Simulation summary

Q: What does r²SCAN on HSE06 geometries give for the ($\mathrm{Sb_{Sn}}$ + $\mathrm{Zn_{Sn}}$) complex in cassiterite (tin(IV) oxide) (charge +1, spin 1, about C1 symmetry, nucleus: Sn with 6 O at 2.00 to 2.16 Å, 2.16 Å from the atom with the most spin, mean of 2 alike) (remark: the isotropic part lacks core polarization)?
A: The isotropic ¹¹⁹Sn hyperfine coupling constant A$_{iso}$ is 78.4 MHz and the ¹¹⁹Sn dipolar hyperfine coupling T (A∥ = a$_{iso}$ + 2T) is 3.05 MHz.